Computed values

Calculations on In6PAs5 (P-4m2, tetragonal) with PBEsol yield an elastic stiffness c44 of 35.79 GPa, a ν (Hill average) of 0.297, an empirical-model Hv of 4.061 GPa, a polycrystalline longitudinal elastic wave velocity vl of 4.130 km s⁻¹, a polycrystalline transverse sound velocity of 2.219 km s⁻¹ and a ΘD (elastic) of 243.7 K.
With SevenNet-l3i5 (machine-learned potential), we obtain for CaLi2OTe (P4/mmm, tetragonal) a Hill shear modulus of 30.47 GPa, a polycrystalline Young's modulus (Hill) of 76.39 GPa, an elastic stiffness c11 of 73.50 GPa, an elastic stiffness c12 of 45.74 GPa, an elastic stiffness c13 of 28.47 GPa and an elastic stiffness c33 of 114.7 GPa.
Calculations on SrTe (P63/mmc, hexagonal) (at 4.5 GPa) with HSE06 yield a unit cell dimension a of 4.476 angstrom, a c of 7.876 angstrom, a ρ of 5.231 g cm⁻³, a mean nearest-neighbour distance of 3.249 angstrom, a smallest first-neighbour distance of tellurium of 3.249 angstrom and a maximum distance from Te to its first-shell neighbors of 3.249 angstrom. As measured, SrTe (rock-salt, Fm-3m) at ambient pressure has a density of 4.83 g/cm³.
Calculations on GaTeCl (P21/m) with optPBE-vdW yield a calculated electronic band gap of 0.92 eV.
With r2SCAN, we obtain for Al6PtNiRh4 (I4/mmm, tetragonal) a V/N of 13.2 Å^3/atom.
Calculations on ZnMgGe (F-43m, cubic) with PET-OMAD-S (machine-learned potential) yield a polycrystalline longitudinal elastic wave velocity vl of 4.192 km s⁻¹, a polycrystalline transverse sound velocity of 2.121 km s⁻¹ and a ΘD (elastic) of 267.9 K.
With r2SCAN, we obtain for NiTi3Co4 (Im-3m, cubic) an E_f of -0.26 eV atom⁻¹.
Calculations on VClBr3 (Pmn21, orthorhombic) (at 3 GPa) with HSE06+D3(BJ) yield a V/N of 26.3 Å^3/atom.
Calculations on Cd3HgS2Se2 (R3m) (+2.25% shear strain between [0001] and [11-20]) with Stillinger-Weber (force field) yield a wavenumber of the lowest-lying optical phonon at the Brillouin zone centre (negative if imaginary) of 43.84 cm^-1.
Calculations on BiSb3SeTe5 (Pm, monoclinic) with PET-OMat-S+D3(BJ) (machine-learned potential) yield a wavenumber of the lowest-lying optical phonon at the Brillouin zone centre (negative if imaginary) of 41.75 cm^-1.
Calculations on CsIrS2 (R-3m) with SevenNet-l3i5 (machine-learned potential) yield a V/N of 23.1 Å^3/atom.
With HSE06, we obtain for MoC (Cmcm, orthorhombic) (cell parameters taken from MoB) a calculated electronic band gap of 0.00 eV. In the lab, unstrained MoC (phase not stated) shows a band gap of 0 eV (a metal, no gap).
Calculations on Ti2HfC2N (P3m1, trigonal) with PET-OMat-S (machine-learned potential) yield an elastic stiffness c44 of 174.3 GPa, a ν (Hill average) of 0.221, a polycrystalline longitudinal elastic wave velocity vl of 7.686 km s⁻¹, a polycrystalline transverse sound velocity of 4.600 km s⁻¹ and a ΘD (elastic) of 685.5 K.
Calculations on YNiGa (P63/mmc) with PET-OMat-S (machine-learned potential) yield a V/N of 18.6 Å^3/atom.
With PBEsol+DMFT, we obtain for ZrTiSnSe6 (P3m1) a highest long-lived on-site d-electron moment in the paramagnetic (PM) phase of 0.000 μ_B and a largest unscreened (instantaneous) d-shell local moment of 1.439 μ_B.
With PET-OMAD-S (machine-learned potential), we obtain for Co2N (Pnnm, orthorhombic) (+3.6% [001]/[100] shear strain) (remark: without LO-TO splitting) a highest phonon wavenumber at q = 0 (without LO–TO splitting) of 653 cm^-1.